Calculated properties

* Mg3TaIr4 (P4/mmm), start: PBEsol: G₀W₀@PBEsol G0W0/PBEsol hot-electron lifetime at 2 eV 13.7 fs, electron λ$_{inel}$ (2 eV, G₀W₀ on PBEsol) 5.9 nm, inelastic lifetime τ of 2 eV holes from PBEsol-based G0W0 9.6 fs, hole IMFP at 2 eV from PBEsol-based G0W0 2.7 nm, electron λ$_{inel}$ (5 eV, G₀W₀ on PBEsol) 1.8 nm
* stannite CuZn$_{2}$InS$_{4}$: r2SCAN meta-GGA electronic contribution to the dielectric constant 6.57, frequency of the softest optical mode at the Brillouin-zone center 83 1/cm, highest phonon frequency at Γ with the non-analytical term correction 352 1/cm, mean polar phonon frequency 232 1/cm
* LaBiO$_{4}$ (C2/c, no. 15): derived from AMSET without the carriers' screening of phonons (r2SCAN's bands fitted to HSE06's, with spin-orbit coupling), and from the phonons' Boltzmann equation (r2SCAN) n-type zT_max at 900 K with κ$_{lat}$ extrapolated from 300 K 0.119
* Ba$_{2}$Ta$_{15}$O$_{32}$ (R$\bar{3}$, no. 148): r2SCAN meta-GGA intermediate-to-maximum principal plasma frequency ratio 1, integrated solar absorptance A$_{sol}$ of an optically flat surface 79 %, visible light transmission (VLT) at 10 nm film thickness 63 %, −Re(ε)/Im(ε) at a wavelength of 633 nm 0.00, reflectance (633 nm) 24 %, reflectance difference between polarizations at 633 nm 4 points
* Ca$_{2}$Si$_{2}$Sb$_{3}$P (C2, no. 5): r2SCANh E$_{f}$ -0.49 eV/atom
* Li$_{7}$SbO$_{6}$ (R3, no. 146): r2SCANh total magnetic moment per atom 0.00 μ_B/atom
* Cu2CdGeSeS3 (Cm): strained cells' stresses (r2SCAN) P-wave modulus (AMSET input) 112 GPa
* Ruddlesden-Popper Sr$_{2}$TiO$_{4}$ (I4/mmm, no. 139): r2SCAN+rVV10 E$_{f}$ -3.42 eV/atom; vs experimental value: formation enthalpy = -2287.4 kJ/mol (298 K)